First-principles data

Compound & Functional & Remark & Result \\
\hline
Zr5Te4(110) contact to Rb2PtC2(10-10) & r²SCAN+rVV10 with HSE06 band edges & this method failed a lab check: a barrier's change between two metals on one substrate & Schottky barrier to the conduction band 0.81 eV; Schottky barrier to the valence band 0.68 eV \\
I41/amd HfSiO4(110) on P41212 TeO2(101) & r²SCAN+rVV10 with HSE06 band edges & - & barrier height for holes going from HfSiO4 to TeO2 -1.66 eV; barrier height for electrons going from TeO2 to HfSiO4 1.50 eV \\
Si(111) contacted by VH2 & r2SCAN & - & energy per unit interface area 0.93 J/m² \\
In0.5Al0.5As0.5625P0.4375–InxGa1−xAs (x = 0.375) heterointerface on In0.75Al0.25P(001) & HSE06+SOC & - & barrier height for electrons going from In0.5Al0.5As0.5625P0.4375 to In0.375Ga0.625As -0.673 eV; barrier height for holes going from In0.5Al0.5As0.5625P0.4375 to In0.375Ga0.625As -0.474 eV; calculated bandgap of In0.5Al0.5As0.5625P0.4375 1.906 eV; calculated bandgap of In0.375Ga0.625As 0.759 eV \\
GaP(100) deposited on MnSe(100) & r²SCAN+rVV10 with HSE06 band edges & - & barrier height for holes going from GaP to MnSe 0.12 eV; barrier height for electrons going from MnSe to GaP 0.13 eV \\
AgCu2PS4(010) deposited on LiO(10-10) & r²SCAN+rVV10 with HSE06 band edges & - & barrier height for holes going from AgCu2PS4 to LiO -1.03 eV; barrier height for electrons going from LiO to AgCu2PS4 -2.90 eV \\
KTbS2(10-14) deposited on Cu2ZnSiTe4(001) & r²SCAN+rVV10 with HSE06 band edges & 4f levels left out & barrier height for holes going from KTbS2 to Cu2ZnSiTe4 -1.70 eV; barrier height for electrons going from Cu2ZnSiTe4 to KTbS2 0.56 eV \\
Si(110) contacted by Pd2As & r2SCAN & - & energy per unit interface area -0.20 J/m² \\
Ti(10-11)/RhTe(10-10) & r²SCAN+rVV10 & - & W_sep 3.47 J/m²; minimum distance across the interface d_min 2.43 Å; ΔΦ (Ti relative to RhTe) -0.65 eV \\
Pd7Se4(100)/LaNi2(100) & r²SCAN+rVV10 & - & W_sep 3.51 J/m²; minimum distance across the interface d_min 2.40 Å; ΔΦ (Pd7Se4 relative to LaNi2) 2.45 eV \\
amorphous B0.6Lu0.4O1.5 gate dielectric on GaN & r²SCAN with hybrid band edges & a learned potential made the glass; this method failed a lab check: barrier for electrons & barrier height for electrons going from GaN to B0.6Lu0.4O1.5 3.195 eV \\
amorphous Ta0.8Ca0.2O2.2 on GaN & dielectric-dependent PBE0 & a learned potential made the glass & calculated band-gap energy of the gate insulator 5.602 eV \\
Ni3Ge(110)/cubic HfO2(110) & r²SCAN+rVV10 & this method failed a lab check: work of separation & W_sep 2.85 J/m² \\
Cd2SeTe(110) contacted by AuAl2 & r²SCAN with HSE06 band edges & this method failed a lab check: a barrier's change between two contacts on one III–V crystal; this method failed a lab check: a barrier's change between two nitrides or other such compounds on Si or Ge & Schottky barrier to the conduction band 0.03 eV; Schottky barrier to the valence band 1.07 eV \\
TmIn3(111)/rhombohedral MoS2(0001) & r²SCAN+rVV10 & this method failed a lab check: work of separation & W_sep 0.65 J/m² \\
amorphous ZrO2 with a Sn3Re metal gate & r²SCAN with HSE06 band edges & a learned potential made the glass; doubtful & Schottky barrier to the valence band 3.614 eV \\
β-Ga2O3–β-(AlxGa1−x)2O3 (x = 0.125) heterointerface on β-Al1.5In0.5O3(−201) & a dielectric-dependent hybrid+SOC & - & barrier height for electrons going from β-Ga2O3 to β-Al0.25Ga1.75O3 0.170 eV; calculated bandgap of β-Ga2O3 5.026 eV; calculated bandgap of β-Al0.25Ga1.75O3 5.207 eV \\
P6/mmm NbAu2(10-10) on Cmce LaOS(110) & r²SCAN+rVV10 & - & minimum distance across the interface d_min 1.91 Å; interface dipole Δ 1.82 eV \\
β-AlxIn1−xGaO3 (x = 0.5)–β-AlxIn1−xGaO3 (x = 0.75) heterointerface on β-Al0.75In0.25GaO3(001) & a dielectric-dependent hybrid+SOC & this method failed a lab check: barrier for holes & barrier height for holes going from β-Al0.5In0.5GaO3 to β-Al0.75In0.25GaO3 0.197 eV \\
MoTeSe/PtTeS bilayer & r²SCAN+rVV10 with HSE06 band edges & - & barrier height for electrons going from PtTeS to MoTeSe 0.927 eV \\
NaErS2(10-14)/tetragonal PbTiO3(100) & r²SCAN+rVV10 & - & W_sep 1.69 J/m²; minimum distance across the interface d_min 2.39 Å; interface dipole Δ 0.59 eV \\
K0.5Ag0.5Ta0.25Nb0.75O3–SrxPb1−xZrO3 (x = 0.5) heterointerface on CaZr0.5Hf0.5O3(001) & a dielectric-dependent hybrid+SOC & this method failed a lab check: barrier for electrons & barrier height for electrons going from K0.5Ag0.5Ta0.25Nb0.75O3 to Sr0.5Pb0.5ZrO3 1.869 eV \\
TeO2(100) deposited on CdAs2(110) & r²SCAN+rVV10 with HSE06 band edges & - & barrier height for holes going from TeO2 to CdAs2 -2.26 eV; barrier height for electrons going from CdAs2 to TeO2 0.96 eV \\
F-43m InAs(110) on P2/c ScNbO4(110) & r²SCAN+rVV10 with HSE06 band edges & - & barrier height for holes going from InAs to ScNbO4 3.45 eV; barrier height for electrons going from ScNbO4 to InAs -1.40 eV \\
GaN(0001) contacted by YZn & r²SCAN with HSE06 band edges & this method failed its lab check & Schottky barrier to the conduction band 0.09 eV; Schottky barrier to the valence band 3.06 eV \\
tetragonal YSi2(001) contact to MgAl2O4(100) & r²SCAN+rVV10 with HSE06 band edges & this method failed a lab check: a barrier's change between two metals on one substrate & Schottky barrier to the conduction band 3.07 eV; Schottky barrier to the valence band 4.20 eV \\
NiAl(110) on Si-ended CoSi(111) (FeSi structure) & r²SCAN+rVV10 & - & W_sep 3.41 J/m²; adhesion work (no more than twice the surface energy of the metal) 3.41 J/m²; contact angle 45 deg; metal–substrate distance 1.28 Å \\
Co2AlSi2(11-20)/Ag2MoO4(110) & r²SCAN+rVV10 & - & minimum distance across the interface d_min 1.74 Å; interface dipole Δ 0.05 eV \\
InAlAs2(001) contacted by V2C & r2SCAN & - & energy per unit interface area 1.28 J/m² \\
TiC(100) contact to ScAuSn(100) & r²SCAN+rVV10 with HSE06 band edges & this method failed a lab check: a barrier's change between two metals on one substrate & Schottky barrier to the conduction band 0.36 eV; Schottky barrier to the valence band -0.21 eV \\
amorphous Al2O3 with a crystalline WYN2 metal gate & r2SCAN & a learned potential made the glass; this method failed its lab check & Φm,eff 3.988 eV \\
NiSi2(110)/hexagonal MoTe2(0001) & r²SCAN+rVV10 & - & minimum distance across the interface d_min 3.19 Å; interface dipole Δ 0.19 eV \\